compound	space group	theory	result
VCoIrZn	F-43m	DFT-r2SCAN	3d orbital population per V atom (occupied states) 4.0; band center ε_3d − EF of occupied V states -2.65 eV; 3d orbital population per Co atom (occupied states) 7.8; band center ε_3d − EF of occupied Co states -2.41 eV; 5d orbital population per Ir atom (occupied states) 8.2; band center ε_5d − EF of occupied Ir states -3.57 eV
PtZn6Ga12	R-3	DFT-r2SCAN	5d orbital population per Pt atom (occupied states) 9.0; band center ε_5d − EF of occupied Pt states -3.63 eV; 3d orbital population per Zn atom (occupied states) 9.9; band center ε_3d − EF of occupied Zn states -7.85 eV; 4s orbital population per Ga atom (occupied states) 1.2; band center ε_4s − EF of occupied Ga states -6.25 eV
P2Te4O13	P21/c	r²SCAN+rVV10	3p orbital population per P atom (occupied states) 1.0; barycentre of the filled part of the P 3p band referenced to the valence band edge Ev -5.60 eV; 5s orbital population per Te atom (occupied states) 1.5; barycentre of the filled part of the Te 5s band referenced to the valence band edge Ev -8.50 eV; 5p orbital population per Te atom (occupied states) 1.8; barycentre of the filled part of the Te 5p band referenced to the valence band edge Ev -5.08 eV
AlAu5Cu	Cmcm	DFT-r2SCAN	3d orbital population per Cu atom (occupied states) 9.8; band center ε_3d − EF of occupied Cu states -2.15 eV; 5d orbital population per Au atom (occupied states) 9.7; band center ε_5d − EF of occupied Au states -4.72 eV; 3p orbital population per Al atom (occupied states) 2.6; band center ε_3p − EF of occupied Al states -4.35 eV